Calculated properties

HfO2 in Pca21, Al on Hf's site next to F on O's site, charge -1, spin 1/2, on the O site with 3 Hf at a mean 2.10 Å, about C1 symmetry, nucleus: O with 4 Hf at 2.10 to 2.27 Å, 2.27 Å from the atom with the most spin by PBEsol on HSE06 geometries (remark: this charge is never the stable one; the electron may be partly the host's own) => ¹⁷O isotropic hyperfine coupling constant -9.30 MHz, electron–nuclear dipolar coupling constant T for ¹⁷O (A∥ = A_iso + 2T) -6.04 MHz, electric quadrupole interaction constant eQV_zz/h of O-17 0.99 MHz, net unpaired spin inside the atomic Voronoi polyhedron 0.084 electrons
alpha-aluminium oxide, O(i)-La(Al) complex, charge -1, spin 1/2, about C1 symmetry, nucleus: O with 4 Al at 1.82 to 2.02 Å, 3.9 Å from the atom with the most spin by DFT-HSE06 (remark: this charge is never the stable one) => ¹⁷O isotropic hyperfine coupling constant -15.6 MHz, electron–nuclear dipolar coupling constant T for ¹⁷O (A∥ = A_iso + 2T) -4.22 MHz, electric quadrupole interaction constant eQV_zz/h of O-17 2.17 MHz, EFG asymmetry (V_xx − V_yy)/V_zz 0.71, net unpaired spin inside the atomic Voronoi polyhedron 0.022 electrons, atomic s spin population ρ_s (PAW sphere) 0.002 electrons
monoclinic ZrO2 in P21/c, Sc on Zr's site next to a vacancy of O, charge +2, spin 1/2, on the O site with 3 Zr at a mean 2.09 Å, about C1 symmetry, nucleus: O with 3 Zr at 2.05 to 2.22 Å, 2.59 Å from the atom with the most spin by r2SCAN on HSE06 geometries (remark: in a test radical the isotropic part was over 25% off the all-electron value) => ¹⁷O isotropic hyperfine coupling constant -21.6 MHz, electron–nuclear dipolar coupling constant T for ¹⁷O (A∥ = A_iso + 2T) -17.3 MHz